Calculated properties

Within TM, Nb₄V (I4/m, tetragonal) is found to have a density of states within about 0.2 eV of the Fermi level of 1.593 states/eV per atom.
TiPt₂Al (Fm3̄m, cubic) was studied in TM, where its density of states within about 0.2 eV of the Fermi level equals 0.812 states/eV per atom and its mean Fermi velocity equals 3.880 10⁵ m/s.
Within BEEF-vdW, Rh7Al (Fm-3m) (-1.5% biaxial strain in the (001) plane) is found to have a density of states within about 0.2 eV of the Fermi level of 1.071 states/eV per atom, an energy relative to the unstrained cell of 7.631 meV/atom and a mean in-plane stress, positive in tension of -5.624 GPa.
Co2Au2CuSb (P-6m2) was studied in HSE06, where its density of states within about 0.2 eV of the Fermi level equals 0.217 states/eV per atom, its spin polarisation near the Fermi level equals -27.60 % and its largest spin moment on one atom equals 1.992 μB.
Within PBEsol, Ti₂MnIr₂PdIn₂ (P4̄m2, tetragonal) is found to have a density of states within about 0.2 eV of the Fermi level of 0.354 states/eV per atom.
Nb₂Se (P4/nmm, tetragonal) (+1% biaxial strain in the (001) plane) was studied in GFN1-xTB (tight binding) (remark: doubtful: it relaxed to a cell whose proportions differ from the given one's by over 8%), where its density of states within about 0.2 eV of the Fermi level equals 1.347 states/eV per atom, its energy relative to the unstrained cell equals 1.784 meV/atom and its mean in-plane stress, positive in tension equals 1.329 GPa.
Zn₆NPBi₂ (Fm3̄m, cubic) was studied in vdW-DF2 (remark: doubtful), where its density of states within about 0.2 eV of the Fermi level equals 0.688 states/eV per atom.
RuCo₆Ag₃ (P3m1, trigonal) (+1.2% uniaxial strain along [1-100]) was studied in PBEsol, where its density of states within about 0.2 eV of the Fermi level equals 0.785 states/eV per atom, its spin polarisation near the Fermi level equals -34.79 %, its largest spin moment on one atom equals 1.765 μB, its energy relative to the unstrained cell equals 1.365 meV/atom and its uniaxial stress, positive in tension equals 2.822 GPa.
YAg₂Si₂ (I4/mmm, tetragonal) was studied in HSE12s, where its density of states within about 0.2 eV of the Fermi level equals 0.170 states/eV per atom.
Within PBEsol+SOC, WPt₃ (P4/mmm, tetragonal) is found to have a density of states within about 0.2 eV of the Fermi level of 0.780 states/eV per atom.
Zr₂Ir₃CuSi₄ (P4̄m2, tetragonal) was studied in PBEsol, where its density of states within about 0.2 eV of the Fermi level equals 0.429 states/eV per atom.
ReMoSe₄ (Cmm2, orthorhombic) was studied in LDA, where its density of states within about 0.2 eV of the Fermi level equals 0.472 states/eV per atom.
Within optPBE-vdW, IrCo₅Ag₂ (Amm2, orthorhombic) is found to have a density of states within about 0.2 eV of the Fermi level of 1.178 states/eV per atom, a spin polarisation near the Fermi level of -66.85 % and a largest spin moment on one atom of 1.791 μB.
Sn₂Cd₃S₂Se₃ (R3m, rhombohedral) was studied in r2SCAN, where its density of states within about 0.2 eV of the Fermi level equals 0.041 states/eV per atom.
LiPtPd₂ (P4/mmm, tetragonal) was studied in HSE06, where its density of states within about 0.2 eV of the Fermi level equals 0.602 states/eV per atom, its mean Fermi velocity equals 4.597 10⁵ m/s, its shear modulus (Hill average) equals 48.96 GPa, its Young's modulus (Hill average) equals 132.0 GPa, its elastic constant C11 equals 190.5 GPa and its elastic constant C12 equals 93.01 GPa.
Within r2SCAN, RuRhCo6 (Pmm2) (-2% biaxial strain in the (001) plane) is found to have a density of states within about 0.2 eV of the Fermi level of 0.934 states/eV per atom, a spin polarisation near the Fermi level of -32.07 % and a largest spin moment on one atom of 1.864 μB.
HfZr4N5 (I4/mmm) (+1.2% biaxial strain in the (001) plane) was studied in r2SCAN, where its density of states within about 0.2 eV of the Fermi level equals 0.329 states/eV per atom, its energy relative to the unstrained cell equals 5.999 meV/atom and its mean in-plane stress, positive in tension equals 6.670 GPa.
Within HSE06, PdTe₅ (C2/m, monoclinic) (+2% biaxial strain in the (001) plane) is found to have a density of states within about 0.2 eV of the Fermi level of 0.082 states/eV per atom.
Within rev-vdW-DF2, W3Au (Pm-3n) (-0.8% uniaxial strain along [111]) (remark: doubtful) is found to have a density of states within about 0.2 eV of the Fermi level of 0.633 states/eV per atom.
Within OFR2, ZrCu₂Si (P6₃/mmc, hexagonal) is found to have a density of states within about 0.2 eV of the Fermi level of 0.155 states/eV per atom.
tetragonal YC₂ (I4/mmm, tetragonal) (+3.6% shear strain between [100] and [001]) was studied in HSE06, where its density of states within about 0.2 eV of the Fermi level equals 0.218 states/eV per atom, its mean Fermi velocity equals 10.60 10⁵ m/s, its energy relative to the unstrained cell equals 1.109 meV/atom and its shear stress equals 0.712 GPa.
SbB₂NAs₂ (Imm2, orthorhombic) was studied in r2SCAN, where its density of states within about 0.2 eV of the Fermi level equals 0.218 states/eV per atom.
Within AM05, Co₅Ag₃ (Pmm2, orthorhombic) is found to have a density of states within about 0.2 eV of the Fermi level of 1.216 states/eV per atom, a spin polarisation near the Fermi level of -72.96 % and a largest spin moment on one atom of 1.732 μB.
Y₂Ga₂Se (R3̄m, rhombohedral) (-1.5% biaxial strain in the (0001) plane) was studied in PBEsol, where its density of states within about 0.2 eV of the Fermi level equals 0.236 states/eV per atom, its energy relative to the unstrained cell equals 5.644 meV/atom and its mean in-plane stress, positive in tension equals -2.753 GPa.